Simulation summary

## clean Si(001)-2×1 having a lone antimony atom in the subsurface position just under the site, reaction Si2H6(g) → Si2H5* + H* (dissociative adsorption) at the two atoms of one dimer (bare Si and bare Si), lateral cell area of 2.36 nm²
transition-state theory on rev-vdW-DF2//r²SCAN+rVV10 results
remark: r2SCAN+rVV10 missed its lab check on barriers; its electronic state is in doubt
log10 of the rate constant in s⁻¹ from the adsorbed state at 800 °C: 10.2
log10 of the rate constant in s⁻¹ from the adsorbed state at 1000 °C: 10.5

## TiSi2(001) (Strukturbericht C54, clean surface), Al atom (in AlCl3; bonded to 3 Cl, and to 2 Si and 2 Ti of the surface) of reacted AlCl3 (inserted into a surface bond), surface coverage 0.64 nm⁻²
RPBE ΔSCF on r²SCAN+rVV10 geometries results
remark: its lab check passed, but had no case like this; the thin slab distorts; the surface is metastable, as it has a lower form; its calibration, in a metal, may not carry over; other products may be lower
Al 2p3/2 core-electron binding energy (CEBE) from E_F on a scale anchored to one measured line: 74.36 eV

## Zn(C2H5)2* → Zn(C2H5)* + C2H5* on Mo(110)
rev-vdW-DF2 results
remark: this method puts whole depositions too far uphill
ΔE of reaction with adsorbates at infinite separation: -0.85 eV

## bare Ru(0001) slab, N atom (in NH2; bonded to 2 H, and to 2 Ru of the surface) of the adsorbed product of the step NH3 → NH2* + H* (NH3 dissociates at a bond to H), surface coverage 0.99 nm⁻²
PBEsol ΔSCF on r²SCAN+rVV10 geometries results
remark: not checked against measurements; the product may have lower forms
E_B(N 1s) + Φ(adsorbate-free surface) − E_B(N 1s of N bonded to 3 H in gas-phase NH3): -2.19 eV

## W (No. 229), (111) equi-biaxial tensile straining with free Poisson relaxation perpendicular to the plane
r2SCAN meta-GGA results
remark: past the first instability in r2SCAN
d(W–W) of the most stretched bond at a biaxial strain of 24%: 3.311 angstrom

## diamond (C), interstitial Al
DD-RSH-CAM results
remark: a lower state may be missing; not converged with the cell's size; this method missed its lab check on levels
zero-phonon line for electron capture in charge state 0: 2.97 eV
lattice relaxation energy for electron capture by the 0 charge state: 0.37 eV
avg. phonon energy (e⁻ capture at q = 0): 91 meV
lower-bound estimate of the Huang–Rhys parameter S for electron trapping in charge state 0: 4.0
classical electron capture barrier ΔE_b (initial charge 0): 4.63 eV
luminescence band maximum for radiative capture of an electron by the defect with charge 0: 2.61 eV

## Rh(cyclo[CH2CHCHCHCHCH])(MeCp) adsorbed on Rh(211)
rev-vdW-DF2 results
remark: this method missed its lab check; a bond is so stretched that an adsorbate may be little more than its pieces
formation energy w.r.t. Rh(s) + CH4(g) + H2(g): 8.39 eV

## Si(100)-(2×1), with one NH2 and one H on each dimer, and every NH2 on the same side of the row, inhibitor layer of butanethiol (bound by BuSH + NH2* → C4H9S* + NH3), 1.18 nm² cell
ωB97M-V//r²SCAN+rVV10 results
remark: r2SCAN+rVV10 missed its lab check on layers' densities and losses; this layer may not form
ΔE_rxn per added molecule, 0 → 0.8 nm⁻²: -0.68 eV
ΔE_rxn per added molecule, 0.8 → 1.7 nm⁻²: -0.74 eV
ΔE_rxn per added molecule, 1.7 → 2.5 nm⁻²: -0.55 eV
ΔE_rxn per added molecule, 2.5 → 3.4 nm⁻²: -0.60 eV

## MAX-phase V2GaC, at the r2SCAN equilibrium geometry
DFT (PBEsol) results
specific Sharvin conductance, (0001) plane: 0.455 ×10¹⁵ S/m²
specific Sharvin conductance, (10-10) plane: 0.688 ×10¹⁵ S/m²
specific Sharvin conductance, (11-20) plane: 0.690 ×10¹⁵ S/m²
specific Sharvin conductance, (10-11) plane: 0.687 ×10¹⁵ S/m²

## amorphous TiO2 with 4.1 OH per 100 Å² of surface, reaction O-H* + MoO2Cl2 → O-MoO2Cl* + HCl at a full inhibitor layer of bis(dimethylamino)dimethylsilane (bound by SiMe2(NMe2)2 + H* → SiC4H12N* + C2H7N; 2.0 per nm²), less one molecule per cell,, 1.46 nm² supercell, gas pressure 10 Pa
transition-state theory on optB88-vdW//r²SCAN+rVV10 results
remark: not checked against measurements; one patch of a glass that a learned potential made; with estimated vibrations
Arrhenius E_a of the reaction from the adsorbed state at 400 °C: 0.81 eV
lg(k/s⁻¹) for the reaction starting from the adsorbed state, 400 °C: 7.1
log10 of the back-reaction rate constant in s⁻¹ at 400 °C: 8.8
Arrhenius activation energy for desorption of the gaseous product at 400 °C: 0.30 eV
log10 of the desorption rate constant of the gaseous product in s⁻¹ at 400 °C: 12.7
log10 of the probability of reaction per gas-surface collision at 400 °C: -2.6

## free-standing (-101) slab of monoclinic (P21/c) ZrO2 with 8 cation layers, each surface carrying 3 added NH3 per 35 Å²
r²SCAN+rVV10 results
remark: not checked against measurements; some molecules are loosely bound and turn easily; sensitive to the arrangement of H
average bond length d of NH2 with 2 cation neighbors on the lower-vacuum-level side: 2.33 angstrom
mean q_Bader of NH2 bound to 2 cations (face with lower E_vac): -0.64 e
average cation–NH3 bond length for NH3 coordinated to 1 cation on the lower-vacuum-level face: 2.46 angstrom
average partial charge (Bader) on NH3 attached to 1 cation on the face where the vacuum level is lower: 0.04 e
mean bond distance from O to its 3 nearest-neighbor cations at the surface where the vacuum level is lower: 2.11 angstrom
average Bader charge Q_B of oxygen with 3 neighbouring cations at the face where the vacuum level is lower: -1.32 e

## zero-bias junction of w-GaN(0001) with Si-terminated CoSi2(111) on both sides, 8 cation planes thick, fluorite-type CoSi2 strained to fit the film, abrupt single-domain model, at the interface that the polarization points toward
r²SCAN+rVV10 results
remark: not checked against measurements; an electrode reconstructed
vertical distance between the outermost film cations and the electrode's surface plane: 2.23 angstrom
vertical buckling in the electrode's terminating layer at the interface: 0.03 angstrom
Bader charge summed over the near half of the electrode, per interface area: -1.85 e/nm²
average Bader charge per N atom in the film's outermost N layer: -1.57 e
maximum height of the film's N atoms above its outermost cation plane: -0.67 angstrom